{"compound": "lithium hexafluorotantalate", "space_group": "#148", "method": "r2SCAN+D4", "shear modulus μ [GPa]": 21, "Young's modulus (Y) [GPa]": 44}
{"compound": "TaPt3", "space_group": "Pmmn", "method": "r2SCAN", "shear modulus μ [GPa]": 97, "Young's modulus (Y) [GPa]": 260}
{"compound": "Sc6SbSe3", "space_group": "#11", "method": "r2SCAN", "shear modulus μ [GPa]": 34, "Young's modulus (Y) [GPa]": 87}
{"compound": "K6Si10O23", "space_group": "#38", "method": "r2SCAN", "shear modulus μ [GPa]": 25, "Young's modulus (Y) [GPa]": 62}
{"compound": "stannic selenide", "space_group": "#43", "method": "r2SCAN", "shear modulus μ [GPa]": 7, "Young's modulus (Y) [GPa]": 17}
{"compound": "Ga4Ni9Mn3", "space_group": "#123", "method": "r2SCAN", "shear modulus μ [GPa]": 69, "Young's modulus (Y) [GPa]": 184}
{"compound": "BaCs4I5", "space_group": "#166", "method": "r2SCAN", "shear modulus μ [GPa]": 5, "Young's modulus (Y) [GPa]": 14}
{"compound": "GaCo4Ti3", "space_group": "#166", "method": "r2SCAN", "shear modulus μ [GPa]": 103, "Young's modulus (Y) [GPa]": 257}